DFT results

With r²SCAN+rVV10, we obtain for amorphous Ge19In16As5Se60 (remark: a learned potential made the glass; this method failed its lab check; its conductivities tend to be low) a thermal conductivity (Allen-Feldman, 600 K) of 0.179 W m-1 K-1.
With r²SCAN+rVV10, we obtain for amorphous Ge46As18Se36 (remark: a learned potential made the glass) a harmonic specific heat at 500 K of 0.324 J/(g K) and a harmonic specific heat at 600 K of 0.326 J/(g K).
With r²SCAN with HSE06's shift, we obtain for amorphous (In$_2$O$_3$)$_{0.46}$(GeO$_2$)$_{0.409}$(SnO$_2$)$_{0.131}$ (remark: a learned potential made the glass) a refractive index n at λ = 633 nm of 2.036.
Calculations on amorphous Si$_{0.4}$Al$_{0.31}$Hf$_{0.29}$O$_{0.942}$N$_{0.602}$ with r²SCAN+rVV10 (remark: a learned potential made the glass; this method failed its lab check; its conductivities tend to be low) yield a thermal conductivity (Allen-Feldman, 600 K) of 1.08 W m-1 K-1.